{"compound": "Ca2 Mn1 O6 Sb1", "space_group": "P1̄, #2", "system": "for T = 600 K", "method": "r2SCAN+U", "frequency below which heat is carried in 100 nm grains (50%) [cm-1]": 84, "frequency below which heat is carried in 100 nm grains (90%) [cm-1]": 351}
{"compound": "ZnFe2F6", "space_group": "P42/mnm", "system": "at 300 K", "method": "r2SCAN+U", "frequency below which heat is carried in 100 nm grains (50%) [cm-1]": 88, "frequency below which heat is carried in 100 nm grains (90%) [cm-1]": 198}